When monoclinic NbTaAl2O8 (space group Cm, No. 8) is calculated with GGA-PBEsol (remark: doubtful: the cell and its end members may not have kept one structure), the formation energy referenced to the Cmc21 phases of AlTaO4 and AlNbO4 is 1.957 meV atom⁻¹.